Computed values

* CoMn<sub>3</sub>O<sub>8</sub> (space group P6<sub>3</sub>mc): r2SCAN+U largest phonon frequency in the Brillouin zone 734 cm^-1, phonon band center 445 cm^-1, Debye temperature from the mean phonon frequency 854 K, largest gap in the phonon spectrum 0 cm^-1, ZPVE 82.8 meV atom⁻¹, c<sub>V</sub>(298 K) 0.580 J/g·K
* K2CoS2 (space group Ibam): r2SCAN+rVV10 largest phonon frequency in the Brillouin zone 327 cm^-1, highest longitudinal-optic mode frequency at the Brillouin zone centre 324 cm^-1, phonon band center 163 cm^-1, Debye temperature from the mean phonon frequency 314 K, largest gap in the phonon spectrum 66 cm^-1, ZPVE 30.4 meV atom⁻¹
* AgInTeS (space group Cc): r2SCAN+rVV10 largest phonon frequency in the Brillouin zone 325 cm^-1, highest longitudinal-optic mode frequency at the Brillouin zone centre 325 cm^-1, phonon band center 136 cm^-1, Debye temperature from the mean phonon frequency 261 K, largest gap in the phonon spectrum 41 cm^-1, ZPVE 25.3 meV atom⁻¹
* Pd<sub>3</sub>S<sub>2</sub> (space group R32): DFT-r2SCAN largest phonon frequency in the Brillouin zone 312 cm^-1, phonon band center 177 cm^-1, Debye temperature from the mean phonon frequency 340 K, largest gap in the phonon spectrum 20 cm^-1, ZPVE 33.0 meV atom⁻¹, c<sub>V</sub>(298 K) 0.303 J/g·K